| compound | system | theory | remark | infrared intensity (per cell, field normal to the surface) [km/mol] |
|---|---|---|---|---|
| hydroxylated α-cristobalite SiO₂(101) (single silanols, 4.9 OH/nm²) | band of the bend of OH bonded to Si (mixed with the motion of the slab's own bonds; the higher in wavenumber of 2 such; one mode per cell) at the reacting site before the step O-H* + SiH3(NiPr2) → O-SiH3* + HNiPr2, cell area 1.6 nm² | rev-vdW-DF2 | not checked against measurements | 13 |
| clean Si(001)-2×1 | band of the antisymmetric C-H stretch of CH3 bonded to Si (2 modes per cell) at the reacting site after the step SiH3CH3(g) → SiH2CH3* + H* (at neighbouring atoms of two dimers in one row (bare Ge and bare Ge)), 2.4 nm² cell | rev-vdW-DF2 | not checked against measurements; the product may have lower forms | 0.9 |